IrIn6Se2S (P1) by r2SCAN+rVV10 → EFG Vzz (Ir) 13.4 ×10²¹ V/m², EFG asymmetry parameter η at the Ir site 0.59, Ir NQCC (absolute value) 265 MHz, max. NQR freq. (Ir) 140 MHz
Sn2Ir2Ba2N (C2/m), 193Ir Mössbauer spectroscopy by r2SCAN meta-GGA → quadrupole splitting ΔEQ of Ir 1.40 mm/s, EFG Vzz (Ir) 7.85 ×10²¹ V/m², EFG asymmetry parameter η at the Ir site 1
UPtGe (Imm2) by r2SCAN meta-GGA → EFG Vzz (Pt) 25.7 ×10²¹ V/m², EFG asymmetry parameter η at the Pt site 0.09
La2AuTe (Cmcm) by r2SCAN+rVV10 → EFG Vzz (Au) 14.3 ×10²¹ V/m², EFG asymmetry parameter η at the Au site 0.17, Au NQCC (absolute value) 189 MHz, max. NQR freq. (Au) 94.8 MHz
PdVTi4 (C2/m) by r2SCAN + spin-orbit coupling → MAE density 0.046 MJ/m³, magneto-crystalline anisotropy energy E_MCA 0.028 meV per magnetic atom
palladium diphosphide (C2/c) by HSE06 + spin-orbit coupling → intrinsic charge-carrier density (ni, 900 K) 3.5e+17 cm⁻³
Al4RhFe3 (P4/mmm) by r2SCAN meta-GGA → distance between the nearest rhodium and aluminum atoms 2.55 Å, distance between the nearest iron and aluminum atoms 2.56 Å
Sr3N (P6_3/mcm) by r2SCAN+rVV10 → ρ × λ (worst axis) 45.1 ×10⁻¹⁶ Ω m²
P6_3/mcm Zr5Al3C(0001)/P-62m CaAgAs(10-10) by r2SCAN+rVV10 with HSE06 band edges (remark: this method failed a lab check: a barrier's change between two metals on one substrate) → barrier height ΦBn 0.13 eV, barrier height ΦBp -0.07 eV
CuSrSb2 (P4/nmm) by r2SCAN+rVV10 → daylight transmittance of a 10 nm film 59 %
ordered inverse spinel zinc orthostannate (P4_122), tin on the zinc site, Wyckoff position 4a at (0, 0.22, 0), chemical potentials most favourable to the defect by r2SCAN with HSE06 band edges (remark: further charges may be stable) → E_form at the VBM (q = 0) 1.27 eV
chromyl fluoride (P2_1/c), conduction electrons by HSE06 + spin-orbit coupling (remark: The electrons are so heavy that they may hop rather than move in bands, which the calculation assumes) → peak thermoelectric power factor per relaxation time at 600 K 13 ×10¹⁰ W/(m K² s)
K3HoP2O8 (P2_1/m), T/K = 300 by r2SCAN meta-GGA → percentage contribution of four-phonon processes to the scattering of heat-carrying phonons 10
Zn9Pt4Zr11 (Cmmm) by r2SCAN meta-GGA → EFG Vzz (Pt) 32.5 ×10²¹ V/m², EFG asymmetry parameter η at the Pt site 0.53
Au4Zr (I4/m) by r2SCAN meta-GGA → Au NQCC (absolute value) 71.2 MHz, max. NQR freq. (Au) 35.6 MHz
Sn4Au2Co (C2/m), 197Au Mössbauer spectroscopy by r2SCAN meta-GGA → quadrupole splitting ΔEQ of Au -2.10 mm/s, EFG Vzz (Au) -19.5 ×10²¹ V/m², EFG asymmetry parameter η at the Au site 0.33